{"formula": "ScSI", "sg": "Pmmn", "xc": "G0W0 from r2SCAN", "G0W0 onset of fast impact ionisation for electrons [eV]": 5.85, "one-shot GW band gap adopted for the impact-ionization rate calculation [eV]": 3.37, "fast impact ionisation onset E_onset for holes (G₀W₀) [eV]": 11.7, "hot-electron lifetime 15 eV above the conduction band edge (G0W0) [fs]": 0.59}
{"formula": "Mg2Cd3Se5", "sg": "Cmc21", "xc": "DFT (r2SCAN)", "crystallographic density Dx [g/cm³]": 4.66, "ΔE vs. competing phases [meV/atom]": 2, "cohesive energy per atom [eV atom⁻¹]": 2.97}